the aqueous cleavage of the Si-N bond of Si(NH2)2F-NHSiH3 (a cluster model of silicon nitride) by OH⁻ (4 further explicit waters, etchant at 1 mol/L, associative path) was studied in r²SCAN-D4/SMD//B3LYP-D4 (remark: this method missed its lab check; in ωB97M-V/SMD it lies below a neighboring minimum, so is no barrier from that side), where its Gibbs energy of the third activated complex (breaking of the Si-N bond and transfer of H) minus that of the separated reactants at 25 °C equals 11.2 kJ/mol. the aqueous cleavage of the Ta-O bond of TaO(OH)2-OTaO(OH)2 (a cluster model of Ta2O5) by two HF (3 further explicit waters, etchant at 1 mol/L, its parts already together, a path on which the metal first binds the new group) was studied in LC-ωPBE-D3(BJ)/SMD//B3LYP-D4 (remark: this method missed its lab check; in ωB97M-V/SMD it lies below a neighboring minimum, so is no barrier from that side; includes the metal's uptake of water; the metal may hold too few waters; forms with a further bridge, which can be much lower, were left out), where its Gibbs free energy of TS3 (2 H transfers) relative to the separated reactants at 25 °C equals -100.4 kJ/mol and its Gibbs free energy of TS6 (Ta-O bond cleavage) relative to the separated reactants at 25 °C equals -113.3 kJ/mol. the aqueous cleavage of the Sn-O bond of Sn(OH)3-OSn(OH)2CH3 (a cluster model of a tin-oxo resist) by H2O2 (keeping its O-O bond) (3 further explicit waters, etchant at 1 mol/L, a path on which the metal first binds the new group) was studied in LC-ωPBE-D3(BJ)/SMD//B3LYP-D4 (remark: this method missed its lab check; in ωB97M-V/SMD it lies below a neighboring minimum, so is no barrier from that side; includes the metal's uptake of water; the metal may hold too few waters; forms with a further bridge, which can be much lower, were left out), where its ΔG(separated reactants → Sn-O cleavage TS3) at 25 °C equals 3.4 kJ/mol. Within ωB97M-V/SMD//B3LYP-D4, the reaction of Si(NHSiH3)(NH2)2-NH2 (SiN cluster model) with liquid water to break the Si-N bond (3 further explicit waters, in pure water, associative path) (remark: this method missed its lab check; in ωB97M-V/SMD it lies below a neighboring minimum, so is no barrier from that side) is found to have a Gibbs free energy change at 25 °C from the isolated reactants to the third transition state (transfer of hydrogen) of 1.5 kJ/mol. Within ωB97M-V/SMD//B3LYP-D4, the wet-etch step in which aqueous HF2⁻ breaks the Si-Sn bond of the SiGeSn cluster model SiH2(OH)-SnH3 (3 further explicit waters, etchant at 1 mol/L, direct path with no adduct) (remark: this method missed its lab check; in ωB97M-V/SMD it lies below a neighboring minimum, so is no barrier from that side) is found to have a Gibbs free energy change at 25 °C from the isolated reactants to the third transition state (transfer of hydrogen) of -12.1 kJ/mol. the aqueous cleavage of the Si-O bond of Si(CH3)(OH)2-OSiH3 (a cluster model of a low-k organosilicate) by HF with H3O⁺ (3 further explicit waters, etchant at 1 mol/L, its parts already together, associative path) was studied in ωB97M-V/SMD//B3LYP-D4 (remark: this method missed its lab check; in ωB97M-V/SMD it lies below a neighboring minimum, so is no barrier from that side), where its Gibbs energy of the third activated complex (breaking of the Si-O bond and transfer of H) minus that of the separated reactants at 25 °C equals 38.1 kJ/mol. Within LC-ωPBE-D3(BJ)/SMD//B3LYP-D4, Si-Si bond cleavage in Si(SiH3)(OH)F-SiH3 (a cluster model of silicon) by HF in aqueous solution (3 further explicit waters, etchant at 1 mol/L, associative path) (remark: this method missed its lab check; in ωB97M-V/SMD it lies below a neighboring minimum, so is no barrier from that side) is found to have a Gibbs free energy change at 25 °C from the isolated reactants to the third transition state (transfer of hydrogen) of 72.4 kJ/mol. the aqueous cleavage of the Ge-Si bond of GeH2(OH)-SiH3 (a cluster model of SiGe) by F⁻ (3 further explicit waters, etchant at 1 mol/L, associative path) was studied in DLPNO-CCSD(T)/CBS//B3LYP-D4 plus ωB97M-V/SMD solvation (remark: this method missed its lab check; no saddle was found, so a constrained structure stands in for it; in ωB97M-V/SMD it lies below a neighboring minimum, so is no barrier from that side), where its Gibbs energy ΔG of transition state 3 (germanium–oxygen bond formation) at 25 °C with respect to the reactants at infinite separation equals 140.3 kJ/mol. Within DLPNO-CCSD(T)/CBS//B3LYP-D4 plus ωB97M-V/SMD solvation, the aqueous cleavage of the Si-N bond of Si(OH)3-NH2 (a cluster model of silicon nitride) by OH⁻ (1 further explicit water, etchant at 1 mol/L, associative path) (remark: this method missed its lab check; in ωB97M-V/SMD it lies below a neighboring minimum, so is no barrier from that side; with so few waters the separated reactants lie too high, so the etchant seems too reactive) is found to have a Gibbs free energy change at 25 °C from the isolated reactants to the third transition state (transfer of hydrogen) of -6.9 kJ/mol and a TS4 Gibbs energy ΔG referenced to the separate reactants at 25 °C (Si–N bond rupture) of -10.2 kJ/mol. the aqueous cleavage of the B-O bond of BF2-OSi(OH)3 (a cluster model of borosilicate glass) by HF with H3O⁺ (3 further explicit waters, etchant at 1 mol/L, its parts already together, associative path) was studied in PBE0-D3(BJ)/SMD//B3LYP-D4 (remark: this method missed its lab check; no saddle was found, so a constrained structure stands in for it), where its ΔG(separated reactants → B-O cleavage TS3) at 25 °C equals 40.0 kJ/mol. the aqueous cleavage of the Si-C bond of Si(CH3)2(OH)-CH3 (a cluster model of a low-k organosilicate) by acid hydrolysis with H3O⁺ (3 further explicit waters, etchant at 1 mol/L, dissociative path) was studied in ωB97M-V/SMD//B3LYP-D4 (remark: this method missed its lab check; no saddle was found, so a constrained structure stands in for it; probably too high, as the hydronium must stay beside the bond), where its G_rel of TS3 (Si–O formation + H transfer, 25 °C, zero at isolated reactants) equals 124.9 kJ/mol. Within ωB97M-V/SMD//B3LYP-D4, the aqueous cleavage of the Si-O bond of Si(OPO(OH)2)(OSiH3)2-OSiH3 (a cluster model of SiO2) by water (helped by H3PO4) (3 further explicit waters, etchant at 1 mol/L, associative path) (remark: this method missed its lab check; in ωB97M-V/SMD it lies below a neighboring minimum, so is no barrier from that side) is found to have a ΔG(separated reactants → Si-O cleavage TS3) at 25 °C of 33.0 kJ/mol.